According to BEEF-vdW, the beryllium mercury copper telluride BeHgCuTe₃ (Imm2) (remark: doubtful: it includes the strain energy of another functional's geometry) has an energy of formation of -0.07 eV per atom. At the PET-MAD-S 1.6 (machine-learned potential) level, Cu₂Pb₂PBi₃ (C2) shows an energy of formation of 0.18 eV per atom. At the PET-OMAD-S (machine-learned potential) level, Ca4In4AsP3 (Pm) shows an energy of formation of -0.69 eV per atom. At the r2SCAN level, V₃WC₂N₂ (P-6m2) (remark: doubtful) shows an energy of formation of -0.61 eV per atom.